At the HSE06 fit to orders level, La2Tc3O9 (P-3c1, trigonal) (transition: Néel) shows a mean-field Néel temperature by the fit to orders in HSE06 of 1218 K, a Curie-Weiss temperature by the fit to orders in HSE06 of -1325 K, a magnon bandwidth by the fit to orders in HSE06 of 232 meV and a magnon speed by the fit to orders in HSE06 of 48.4 km/s.